First-principles data

Compound  Case  Theory  Remark  Result
N on O's site in amorphous Ga-Zn oxide (Ga:Zn = 1:1)  at an O site originally bonded to Ga at 1.79 Å, Zn at 1.90 Å, Zn at 1.95 Å  HISS  a learned potential made the glass; not checked against measurements, and a related check on crystals missed; one site in one model  O-vacancy filling reaction energy vs. ½N$_{2}$ (q$_{empty}$ = 0, q$_{filled}$ = -1, E$_{F}$ at CBM, favorable below zero) -0.64 eV; O-vacancy filling reaction energy vs. ½N$_{2}$ (q$_{empty}$ = +2, q$_{filled}$ = -1, E$_{F}$ at CBM, favorable below zero) -3.12 eV
N on O's site in amorphous InGaZnO4  at an O site originally bonded to Zn at 1.97 Å, In at 2.06 Å, In at 2.20 Å, In at 2.21 Å  DFT-r2SCAN  a learned potential made the glass; not checked against measurements, and a related check on crystals missed; one site in one model  O-vacancy filling reaction energy vs. ½N$_{2}$ (q$_{empty}$ = 0, q$_{filled}$ = -1, E$_{F}$ at CBM, favorable below zero) 0.72 eV; O-vacancy filling reaction energy vs. ½N$_{2}$ (q$_{empty}$ = +2, q$_{filled}$ = -1, E$_{F}$ at CBM, favorable below zero) 0.88 eV
substitutional Cl at the O site in a-InGaZnO with In:Ga:Zn = 2:3:1  oxygen position formerly bound to two gallium atoms at 1.88 and 2.02 Å, zinc at 2.12 Å and indium at 2.22 Å  DFT-HSE06  a learned potential made the glass; not checked against measurements; one site in one model  O-vacancy filling reaction energy vs. ½Cl$_{2}$ (q$_{empty}$ = 0, q$_{filled}$ = +1, E$_{F}$ at CBM, favorable below zero) -1.45 eV; O-vacancy filling reaction energy vs. ½Cl$_{2}$ (q$_{empty}$ = +2, q$_{filled}$ = +1, E$_{F}$ at CBM, favorable below zero) -0.99 eV
substitutional N at the O site in a-InGaZnO with In:Ga:Zn = 3:2:1  O site, original bond lengths 2.01 Å (Zn), 2.04 Å (In), 2.10 Å (In)  DD-PBE0  a learned potential made the glass; not checked against measurements, and a related check on crystals missed; one site in one model  O-vacancy filling reaction energy vs. ½N$_{2}$ (q$_{empty}$ = 0, q$_{filled}$ = -1, E$_{F}$ at CBM, favorable below zero) 0.61 eV; O-vacancy filling reaction energy vs. ½N$_{2}$ (q$_{empty}$ = +2, q$_{filled}$ = -1, E$_{F}$ at CBM, favorable below zero) 0.00 eV
N on O's site in amorphous In-Zn oxide (In:Zn = 1:2)  at an O site originally bonded to Zn at 1.92 Å, Zn at 1.99 Å, Zn at 2.06 Å, In at 2.28 Å  HSE06 (relaxed in HSE06)  a learned potential made the glass; not checked against measurements, and a related check on crystals missed; one site in one model  O-vacancy filling reaction energy vs. ½N$_{2}$ (q$_{empty}$ = 0, q$_{filled}$ = -1, E$_{F}$ at CBM, favorable below zero) 0.73 eV; O-vacancy filling reaction energy vs. ½N$_{2}$ (q$_{empty}$ = +2, q$_{filled}$ = -1, E$_{F}$ at CBM, favorable below zero) 1.05 eV
O-site F in amorphous In-Ga mixed oxide ([In]:[Ga] = 1:1)  mean of the values at the individual sites  HISS  a learned potential made the glass; not checked against measurements; the sites that gave a value needn't be typical  O-vacancy filling reaction energy vs. ½F$_{2}$ (q$_{empty}$ = 0, q$_{filled}$ = +1, E$_{F}$ at CBM, favorable below zero) -4.41 eV; O-vacancy filling reaction energy vs. ½F$_{2}$ (q$_{empty}$ = +2, q$_{filled}$ = +1, E$_{F}$ at CBM, favorable below zero) -5.20 eV
F on O's site in amorphous In-Ga-Zn oxide (In:Ga:Zn = 1:3:6)  at an O site originally bonded to Ga at 1.87 Å, Ga at 1.95 Å, Zn at 1.99 Å, Zn at 2.33 Å  DD-PBE0  a learned potential made the glass; not checked against measurements; one site in one model  O-vacancy filling reaction energy vs. ½F$_{2}$ (q$_{empty}$ = 0, q$_{filled}$ = +1, E$_{F}$ at CBM, favorable below zero) -3.91 eV; O-vacancy filling reaction energy vs. ½F$_{2}$ (q$_{empty}$ = +2, q$_{filled}$ = +1, E$_{F}$ at CBM, favorable below zero) -4.83 eV
substitutional F at the O site in a-InGaZnO with In:Ga:Zn = 1:4:1  O site originally coordinated by Ga (1.82 Å), Zn (1.96 Å) and In (2.08 Å)  HSE06 (relaxed in HSE06)  a learned potential made the glass; not checked against measurements; one site in one model  O-vacancy filling reaction energy vs. ½F$_{2}$ (q$_{empty}$ = 0, q$_{filled}$ = +1, E$_{F}$ at CBM, favorable below zero) -3.69 eV; O-vacancy filling reaction energy vs. ½F$_{2}$ (q$_{empty}$ = +2, q$_{filled}$ = +1, E$_{F}$ at CBM, favorable below zero) -5.46 eV
F on O's site in amorphous In-Ga-Zn oxide (In:Ga:Zn = 10:1:1)  at an O site originally bonded to Ga at 1.86 Å, Ga at 1.87 Å, Zn at 1.97 Å  DFT-HSE06  a learned potential made the glass; not checked against measurements; one site in one model  O-vacancy filling reaction energy vs. ½F$_{2}$ (q$_{empty}$ = 0, q$_{filled}$ = +1, E$_{F}$ at CBM, favorable below zero) -5.35 eV; O-vacancy filling reaction energy vs. ½F$_{2}$ (q$_{empty}$ = +2, q$_{filled}$ = +1, E$_{F}$ at CBM, favorable below zero) -3.45 eV
O-site N in amorphous In-Ga mixed oxide ([In]:[Ga] = 1:2)  3-fold O site, pre-defect bonds to Ga of 1.86/1.87/2.06 Å  HISS  a learned potential made the glass; not checked against measurements, and a related check on crystals missed; one site in one model  O-vacancy filling reaction energy vs. ½N$_{2}$ (q$_{empty}$ = 0, q$_{filled}$ = -1, E$_{F}$ at CBM, favorable below zero) -0.68 eV; O-vacancy filling reaction energy vs. ½N$_{2}$ (q$_{empty}$ = +2, q$_{filled}$ = -1, E$_{F}$ at CBM, favorable below zero) -0.99 eV
O-site N in amorphous In-Zn mixed oxide ([In]:[Zn] = 2:1)  on the site of a host O formerly bound to In (2.07 Å), In (2.15 Å), In (2.23 Å) and In (2.52 Å)  DFT-HSE06  a learned potential made the glass; not checked against measurements, and a related check on crystals missed; one site in one model  O-vacancy filling reaction energy vs. ½N$_{2}$ (q$_{empty}$ = 0, q$_{filled}$ = -1, E$_{F}$ at CBM, favorable below zero) 1.51 eV; O-vacancy filling reaction energy vs. ½N$_{2}$ (q$_{empty}$ = +2, q$_{filled}$ = -1, E$_{F}$ at CBM, favorable below zero) 1.24 eV
O-site Cl in amorphous In-Zn mixed oxide ([In]:[Zn] = 1:3)  O site with Zn–O = 2.02 Å and In–O = 2.11, 2.11, 2.45 Å before defect formation  HISS  a learned potential made the glass; not checked against measurements; one site in one model  O-vacancy filling reaction energy vs. ½Cl$_{2}$ (q$_{empty}$ = 0, q$_{filled}$ = +1, E$_{F}$ at CBM, favorable below zero) -1.60 eV; O-vacancy filling reaction energy vs. ½Cl$_{2}$ (q$_{empty}$ = +2, q$_{filled}$ = +1, E$_{F}$ at CBM, favorable below zero) -1.15 eV
substitutional N at the O site in a-InGaZnO with In:Ga:Zn = 3:1:1  O site with bonds of 1.86 Å to Ga, 2.06 Å to Zn, and 2.34 and 2.48 Å to In before substitution  DFT-r2SCAN  a learned potential made the glass; not checked against measurements, and a related check on crystals missed; one site in one model  O-vacancy filling reaction energy vs. ½N$_{2}$ (q$_{empty}$ = 0, q$_{filled}$ = -1, E$_{F}$ at CBM, favorable below zero) 0.72 eV; O-vacancy filling reaction energy vs. ½N$_{2}$ (q$_{empty}$ = +2, q$_{filled}$ = -1, E$_{F}$ at CBM, favorable below zero) 2.73 eV
O-site N in amorphous In-Ga mixed oxide ([In]:[Ga] = 3:1)  O site with Ga–O = 1.85 Å and In–O = 2.17, 2.31, 2.32 Å before defect formation  DD-PBE0  a learned potential made the glass; not checked against measurements, and a related check on crystals missed; one site in one model  O-vacancy filling reaction energy vs. ½N$_{2}$ (q$_{empty}$ = 0, q$_{filled}$ = -1, E$_{F}$ at CBM, favorable below zero) -0.14 eV; O-vacancy filling reaction energy vs. ½N$_{2}$ (q$_{empty}$ = +2, q$_{filled}$ = -1, E$_{F}$ at CBM, favorable below zero) -0.81 eV
substitutional fluorine impurity (F_O) in amorphous Ga$_{2}$O$_{3}$  3-fold O site, pre-defect bonds to Ga of 1.85/1.85/1.96 Å  HISS  a learned potential made the glass; not checked against measurements; one site in one model  O-vacancy filling reaction energy vs. ½F$_{2}$ (q$_{empty}$ = 0, q$_{filled}$ = +1, E$_{F}$ at CBM, favorable below zero) -3.90 eV; O-vacancy filling reaction energy vs. ½F$_{2}$ (q$_{empty}$ = +2, q$_{filled}$ = +1, E$_{F}$ at CBM, favorable below zero) -6.08 eV
O-site N in amorphous Ga-Zn mixed oxide ([Ga]:[Zn] = 1:5)  O site with Ga–O = 1.82 Å and Zn–O = 1.94, 2.07, 2.11 Å before defect formation  HSE06 (relaxed in HSE06)  a learned potential made the glass; not checked against measurements, and a related check on crystals missed; one site in one model; includes a lasting rearrangement of the glass  O-vacancy filling reaction energy vs. ½N$_{2}$ (q$_{empty}$ = 0, q$_{filled}$ = -1, E$_{F}$ at CBM, favorable below zero) 0.42 eV; O-vacancy filling reaction energy vs. ½N$_{2}$ (q$_{empty}$ = +2, q$_{filled}$ = -1, E$_{F}$ at CBM, favorable below zero) -0.47 eV